Calculations on MnSnS4 (space group P2/m, monoclinic) (NM calculation) with r2SCAN+rVV10 yield a N(E) within ~0.4 eV of EF of 0.972 states/eV per atom and an energy referenced to the solution from a ferromagnetic initial guess of 1967 meV per Mn atom.

Calculations on TaNb5Mo6 (space group Immm, orthorhombic) with r²SCAN yield a N(E) within ~0.4 eV of EF of 0.676 states/eV per atom.

With r2SCAN+rVV10, we obtain for tritungsten carbide (space group Pnma, orthorhombic) (with the lattice vectors of Cr3C) a N(E) within ~0.4 eV of EF of 0.362 states/eV per atom.

With PBEsol, we obtain for FeCoPd4Ni5 (space group Cm) (+3% biaxial strain in the (001) plane) a N(E) within ~0.4 eV of EF of 1.171 states/eV per atom, a spin polarization near the Fermi level of -59.13 %, a maximum site-projected spin moment of 2.971 μB, a strain energy of 19.94 meV/atom and a half-trace of the in-plane stress tensor (compression negative) of 8.303 GPa.

With HSE06, we obtain for Ti2RhNiAg2Al2 (space group P4mm, tetragonal) a N(E) within ~0.4 eV of EF of 0.322 states/eV per atom.

Calculations on TaVTi2Se8 (space group P-1, triclinic) (with the lattice vectors of TaVSn2Se8) with SCAN+rVV10 yield a N(E) within ~0.4 eV of EF of 0.310 states/eV per atom, a spin polarization near the Fermi level of 38.18 % and a maximum site-projected spin moment of 1.902 μB.

With HSE06, we obtain for TaTiW2 (space group Fm-3m) a N(E) within ~0.4 eV of EF of 0.936 states/eV per atom.

With r²SCAN, we obtain for VCoSi (space group Pnma) (+1% biaxial strain in the (010) plane) a N(E) within ~0.4 eV of EF of 0.623 states/eV per atom, a strain energy of 2.333 meV/atom and a half-trace of the in-plane stress tensor (compression negative) of 3.172 GPa.

Calculations on Cu2HgGeSe2Te2 (space group Fmm2, orthorhombic) with SG4 yield a N(E) within ~0.4 eV of EF of 0.169 states/eV per atom.

With r²SCAN, we obtain for La2PdGa3 (space group Fmmm) (on the lattice of Sr2PdGa3) a N(E) within ~0.4 eV of EF of 0.790 states/eV per atom.

Calculations on ScHf2Fe9 (space group R-3m, rhombohedral) (under biaxial strain of +3% in the (0001) plane) with PBEsol yield a N(E) within ~0.4 eV of EF of 1.023 states/eV per atom, a spin polarization near the Fermi level of -5.53 %, a maximum site-projected spin moment of 2.011 μB and a half-trace of the in-plane stress tensor (compression negative) of 7.564 GPa.

With PBEsol, we obtain for Mo6Ni7 (space group R-3m, rhombohedral) (uniaxial strain ε = +3% along [1-100]) a N(E) within ~0.4 eV of EF of 1.195 states/eV per atom, a strain energy of 8.556 meV/atom and a uniaxial normal stress (compression negative) of 7.766 GPa.

With r²SCAN, we obtain for BaSrCa2Zn4Si4 (space group C2/m, monoclinic) (remark: doubtful) a N(E) within ~0.4 eV of EF of 0.209 states/eV per atom.

With r2SCAN+D3(BJ), we obtain for Ta2Mo2S7Te (space group P3m1, trigonal) a N(E) within ~0.4 eV of EF of 0.348 states/eV per atom.

Calculations on Ca2ZrPt7P3 (space group I-4m2, tetragonal) with SG4 yield a N(E) within ~0.4 eV of EF of 0.348 states/eV per atom.

Calculations on CaMg3Hf4Co6 (space group Pm, monoclinic) with HISS (remark: doubtful: the average over energy may be far from the value at the Fermi level itself, and can even change the other way) yield a N(E) within ~0.4 eV of EF of 0.480 states/eV per atom.

Calculations on Co3Ga2SnGe (space group C2/c) (spins ferromagnetic) with HSE12s yield a N(E) within ~0.4 eV of EF of 0.183 states/eV per atom, a spin polarization near the Fermi level of 30.86 % and a maximum site-projected spin moment of 1.770 μB.

Calculations on Ni4S (space group I-42m, tetragonal) (with the lattice vectors of Pd4S) with r²SCAN yield a N(E) within ~0.4 eV of EF of 1.002 states/eV per atom, a spin polarization near the Fermi level of -79.74 % and a maximum site-projected spin moment of 0.592 μB.

With HISS, we obtain for YZrTiNi9 (space group R3m, rhombohedral) (under biaxial strain of +1% in the (0001) plane) a N(E) within ~0.4 eV of EF of 0.582 states/eV per atom.

Calculations on niobium disulfide (space group P-6m2, hexagonal) (strained +1.5% in shear between [11-20] and [1-100]) with r2SCAN+D3(BJ) yield a N(E) within ~0.4 eV of EF of 0.685 states/eV per atom, a strain energy of 0.768 meV/atom and a σ_shear of 0.885 GPa.

Calculations on V15Mn (space group Cmmm, orthorhombic) with PBEsol yield a N(E) within ~0.4 eV of EF of 1.465 states/eV per atom.

With AM05, we obtain for Ba2CuNi3P8 (space group P-4m2, tetragonal) (-3.6% strain along [110], no Poisson relaxation) a N(E) within ~0.4 eV of EF of 0.315 states/eV per atom.

With LDA, we obtain for Mn2IrO4 (space group Cmmm, orthorhombic) a N(E) within ~0.4 eV of EF of 0.326 states/eV per atom, a spin polarization near the Fermi level of 58.49 % and a maximum site-projected spin moment of 4.007 μB.

With PBEsol, we obtain for Ti2Co3NiAl10 (space group Amm2, orthorhombic) (uniaxial strain ε = +0.8% along [010]) a N(E) within ~0.4 eV of EF of 0.467 states/eV per atom, a strain energy of 0.684 meV/atom and a uniaxial normal stress (compression negative) of 1.861 GPa.

With r²SCAN, we obtain for Pd3NiAu2 (space group P4/mmm, tetragonal) (↑↓↑↓ spin stacking of (100) planes) a N(E) within ~0.4 eV of EF of 0.818 states/eV per atom and a maximum site-projected spin moment of 1.052 μB.

Calculations on GeW4Se10 (space group P-3m1) with GFN1-xTB (tight binding) yield a N(E) within ~0.4 eV of EF of 0.352 states/eV per atom.

With r²SCAN, we obtain for MoNbS4 (space group Amm2, orthorhombic) a N(E) within ~0.4 eV of EF of 0.368 states/eV per atom.

Calculations on TaNbS4 (space group P-3m1, trigonal) with HSE12s yield a N(E) within ~0.4 eV of EF of 0.589 states/eV per atom.

Calculations on HfPd6Al (space group Cmmm, orthorhombic) (Cmmm-type ordering) with HSE06 yield a N(E) within ~0.4 eV of EF of 0.255 states/eV per atom.

Calculations on Ti8SnGeN4O2 (space group Imm2, orthorhombic) with r2SCAN+D3(BJ) yield a N(E) within ~0.4 eV of EF of 0.501 states/eV per atom.

Calculations on AgRu2Al3In (space group Amm2, orthorhombic) (under biaxial strain of +1.2% in the (001) plane) with r2SCAN+SOC yield a N(E) within ~0.4 eV of EF of 0.376 states/eV per atom.

With LDA, we obtain for TaW3Se8 (space group P-6m2, hexagonal) (uniaxial strain ε = +1% along [11-20]) a N(E) within ~0.4 eV of EF of 0.202 states/eV per atom.